First-principles data

orthorhombic C2S2F4 [Pbca, orthorhombic], O dopant on a F site (OF)
functional: the study of a defect (r2SCAN+rVV10, along one configuration coordinate)
remark: relaxed again to a volume 10% smaller than its try's
defect electron-phonon coupling strength (Huang-Rhys S): 14.1
width of the acceptor-related luminescence band at room temperature: 0.558 eV

orthorhombic Ag3PS4 [Pmn21, orthorhombic], Pd dopant on an Ag site (PdAg)
functional: the study of a defect (r2SCAN, along one configuration coordinate)
defect electron-phonon coupling strength (Huang-Rhys S): 11.1
width of the acceptor-related luminescence band at room temperature: 0.31 eV

orthorhombic BaGaF5 [P212121, orthorhombic], Zn dopant on a Ga site (ZnGa)
functional: the study of a defect (r2SCAN+rVV10, along one configuration coordinate)
defect electron-phonon coupling strength (Huang-Rhys S): 27.8
width of the acceptor-related luminescence band at room temperature: 0.817 eV

orthorhombic RbGaO2 [Pbca, orthorhombic], Zn dopant on a Ga site (ZnGa)
functional: the study of a defect (r2SCAN, along one configuration coordinate)
defect electron-phonon coupling strength (Huang-Rhys S): 11.4
width of the acceptor-related luminescence band at room temperature: 0.567 eV

SiO2 [Ibam], B on Si's site
functional: the study of a defect (r2SCAN, along one configuration coordinate)
defect electron-phonon coupling strength (Huang-Rhys S): 15.0
width of the acceptor-related luminescence band at room temperature: 0.957 eV

monoclinic HfO2 [P21/c, monoclinic], Sc dopant on a Hf site (ScHf)
functional: the study of a defect (r2SCAN, along one configuration coordinate)
defect electron-phonon coupling strength (Huang-Rhys S): 21.3
width of the acceptor-related luminescence band at room temperature: 0.633 eV

orthorhombic Ag2S3 [Fdd2, orthorhombic], P dopant on a S site (PS)
functional: the study of a defect (r2SCAN+rVV10, along one configuration coordinate)
defect electron-phonon coupling strength (Huang-Rhys S): 6.0
width of the acceptor-related luminescence band at room temperature: 0.24 eV

cubic Mg3CdS4 [P-43m, cubic], P dopant on a S site (PS)
functional: the study of a defect (r2SCAN, along one configuration coordinate)
defect electron-phonon coupling strength (Huang-Rhys S): 16.8
width of the acceptor-related luminescence band at room temperature: 0.43 eV

tetragonal MgAs2 [I4122, tetragonal], Ge dopant on an As site (GeAs)
functional: the study of a defect (r2SCAN, along one configuration coordinate)
defect electron-phonon coupling strength (Huang-Rhys S): 16.4
width of the acceptor-related luminescence band at room temperature: 0.32 eV

tetragonal BeZnSi2As4 [I-4, tetragonal], Ge dopant on an As site (GeAs)
functional: the study of a defect (r2SCAN, along one configuration coordinate)
defect electron-phonon coupling strength (Huang-Rhys S): 5.0
width of the acceptor-related luminescence band at room temperature: 0.24 eV

rhombohedral Li4TaNb3O12 [R3, rhombohedral], Zr dopant on a Nb site (ZrNb)
functional: the study of a defect (r2SCAN, along one configuration coordinate)
defect electron-phonon coupling strength (Huang-Rhys S): 23.9
width of the acceptor-related luminescence band at room temperature: 0.734 eV

tetragonal Mg2SnGeP4 [I-4, tetragonal], Si dopant on a P site (SiP)
functional: the study of a defect (r2SCAN, along one configuration coordinate)
defect electron-phonon coupling strength (Huang-Rhys S): 7.4
width of the acceptor-related luminescence band at room temperature: 0.27 eV